Calculated properties

gas-phase dissociative ionization e⁻ + SnCl2(NMe2)2 → SnCl2(NMe2)⁺ + NMe2 + 2 e⁻ by ωB97M-V//ωB97X-D3(BJ) (remark: not checked against measurements) => thermochemical threshold energy at 0 K 10.13 eV
dissociative ionization of gaseous WFCl into WCl + F⁺ + 2 e⁻ by electron impact by ωB97M-V//ωB97X-D3(BJ) (remark: not checked against measurements; includes a large, rough spin-orbit shift; a ground state's spin is unsure) => thermochemical threshold energy at 0 K 23.67 eV